| crystal | case | theory | remark | result |
|---|---|---|---|---|
| clean NiSi(010) (Pnma setting, b the shortest axis) | surface Si atom (bonded to 4 Ni and Si, and to Si of the adsorbate; 0.1 Å above the adsorbate-free surface's top heavy atom) beside intact adsorbed SiHCl3, adsorbate coverage of 0.89 per nm² | RPBE ΔSCF on r²SCAN+rVV10 geometries | its lab check passed, but had no case like this; the thin slab distorts; the surface is metastable, as it has a lower form; at best metastable, as a reacted form is lower | Fermi-referenced Si 2p3/2 XPS binding energy calibrated to a single measured peak 99.29 eV; ΔBE(Si 2p3/2) vs. the substrate peak -0.38 eV |
| clean Si(100)-p(2×2) surface with asymmetric dimers | surface Si atom (bonded to 3 Si, and to B of the adsorbate; 0.1 Å below the adsorbate-free surface's top heavy atom) beside intact adsorbed BMe3, adsorbate coverage of 0.85 per nm² | PBEsol ΔSCF on r²SCAN+rVV10 geometries | its lab check passed, but had no case like this; at best metastable, as a reacted form is lower | Si 2p3/2 BE (vs. E_vac of the adsorbate-free surface, one-point calibration to experiment) 103.96 eV; ΔBE(Si 2p3/2) vs. the substrate peak -0.38 eV |
| bare amorphous InGaZnO4 | Si atom (in ClH2Si; bonded to 2 H and Cl, and to O of the surface) of reacted SiH2Cl2 (split into ClH2Si (on O and Zn) and Cl (on Ga)), coverage 0.86 per nm² | PBEsol ΔSCF on r²SCAN+rVV10 geometries | its lab check passed, but had no case like this; one small patch, and a learned potential made the glass; other products may be lower | Si 2p3/2 BE (vs. E_vac of the adsorbate-free surface, one-point calibration to experiment) 107.86 eV |
| CoSi2(111) without adsorbates, its outer trilayer consisting of one Co plane between two Si planes | surface Si atom (bonded to 3 Co and 3 Si, and to F of the adsorbate; level with the adsorbate-free surface's top heavy atom) beside reacted SF6 (split into F3S (on Co) and 3 × F (on Si)), adsorbate coverage of 0.91 per nm² | r²SCAN ΔSCF on r²SCAN+rVV10 geometries | its lab check passed, but had no case like this; other products may be lower | Fermi-referenced Si 2p3/2 XPS binding energy calibrated to a single measured peak 100.20 eV; ΔBE(Si 2p3/2) vs. the substrate peak 0.81 eV; Si 2p3/2 initial-state shift vs. the substrate line 0.56 eV; final-state (screening) contribution to the Si 2p3/2 binding energy shift from the substrate line 0.25 eV |
| dehydrated a-SiO2 (strained, exposed Si sites, 1.4 free OH nm⁻²) | surface Si atom (bonded to 4 O, and to S of the adsorbate; 1.5 Å below the adsorbate-free surface's top heavy atom) beside intact adsorbed HexSH, adsorbate coverage of 0.69 per nm² | r²SCAN ΔSCF on r²SCAN+rVV10 geometries | its lab check passed, but had no case like this; one small patch, and a learned potential made the glass; the surface is metastable, as it has a lower form | Si 2p3/2 BE (vs. E_vac of the adsorbate-free surface, one-point calibration to experiment) 109.20 eV; ΔBE(Si 2p3/2) vs. the substrate peak 0.39 eV; Si 2p3/2 initial-state shift vs. the substrate line 0.86 eV; final-state (screening) contribution to the Si 2p3/2 binding energy shift from the substrate line -0.47 eV |
| amorphous Si3N4 bearing 4.3 NH2 groups and 4.3 NH groups per square nanometer | surface Si atom (bonded to 3 N, and to O of the adsorbate; 2.3 Å below the adsorbate-free surface's top heavy atom) beside reacted RuCpEt(CO)2 (inserted into a surface Si-N bond), adsorbate coverage of 0.86 per nm² | PBEsol ΔSCF on r²SCAN+rVV10 geometries | its lab check passed, but had no case like this; one small patch, and a learned potential made the glass; the surface is metastable, as it has a lower form; other products may be lower | Si 2p3/2 BE (vs. E_vac of the adsorbate-free surface, one-point calibration to experiment) 105.18 eV; ΔBE(Si 2p3/2) vs. the substrate peak 0.07 eV |
| bare (001) surface of C54-TiSi2 | surface Si atom (bonded to 2 Si and 5 Ti; 2.2 Å below the surface's top heavy atom; one of 16 alike) | r²SCAN ΔSCF on r²SCAN+rVV10 geometries | its lab check passed, but had no case like this; the thin slab distorts; the surface is metastable, as it has a lower form | Fermi-referenced Si 2p3/2 XPS binding energy calibrated to a single measured peak 99.11 eV; ΔBE(Si 2p3/2) vs. the substrate peak 0.14 eV; Si 2p3/2 initial-state shift vs. the substrate line 0.15 eV; final-state (screening) contribution to the Si 2p3/2 binding energy shift from the substrate line -0.01 eV |
| clean Ir(111) surface | Si atom (in C2H6NSi; bonded to N, and to 3 Ir of the surface) of reacted SiH3(NMe2) (split into C2H6NSi (on Ir) and 3 × H (on Ir)), adsorbate coverage of 0.98 per nm² | r²SCAN ΔSCF on r²SCAN+rVV10 geometries | its lab check passed, but had no case like this; other products may be lower | Fermi-referenced Si 2p3/2 XPS binding energy calibrated to a single measured peak 100.03 eV |